Computed values

With WC, we obtain for a neutral vacant Sb site in SrZn2Sb2 (No. 164) (30-atom cell, from the pure elements) (remark: doubtful: it includes the strain energy of another functional's geometry) a formation energy of 2.24 eV.

Calculations on Al at the Sn position in SnSi2O6 (No. 5) (1 in 4) with r²SCAN yield a total magnetization of the cell of 1 Bohr magnetons and a maximum site-projected spin moment of 0.160 Bohr magnetons.

With GGA-PBE, we obtain for a neutral vacant Pt site in L11 PtCu (No. 166) (32-atom cell, Pt-rich) a formation energy of 1.83 eV.

With PBE+D3(BJ), we obtain for a sheet of MoSeTe (P-3m1) (2 layers) an IP of 5.38 eV.

With r²SCAN, we obtain for the (010) surface of ZrTiN2 (Pmmn) (4.4 Å film) an E_vac − E_F of 2.56 eV.

With GGA-PBE, we obtain for a neutral Li interstitial in TiO2 (Pnma) (24-atom cell, O-rich) a formation energy of -1.06 eV.

Calculations on NaLiAl2O4 (C2/m) with SevenNet-l3i5 (machine-learned potential) yield a volume per atom of 9.1 Å^3/atom.

With PET-MAD-S 1.6+D3(BJ) (machine-learned potential), we obtain for NaLiCl2 (P4/mmm) a maximum zone-centre phonon frequency ω_max of the modelled cell of 261.2 1/cm.